Computed values

Ga3Al3P5As in P1, neutral P monovacancy (VP) (site 2 of 5), 24-atom simulation cell by PBE → mean outward relaxation of the nearest neighbours around the defect -0.129 Å, maximum host-atom displacement Δr_max 0.435 Å
Rb2WCl6 in Fm-3m, neutral W monovacancy (VW), 36-atom simulation cell by PBE → mean outward relaxation of the nearest neighbours around the defect 0.583 Å, maximum host-atom displacement Δr_max 0.648 Å
ordered MoS0.75Se0.75Te0.5 in Pm, neutral Se monovacancy (VSe) (site 2 of 3), 24-atom simulation cell by r2SCAN+D3(BJ) → mean outward relaxation of the nearest neighbours around the defect -0.055 Å, maximum host-atom displacement Δr_max 0.067 Å
SrTiO3 in Amm2, neutral Sr monovacancy (VSr), 30-atom simulation cell by PBE → mean outward relaxation of the nearest neighbours around the defect 0.070 Å, maximum host-atom displacement Δr_max 0.097 Å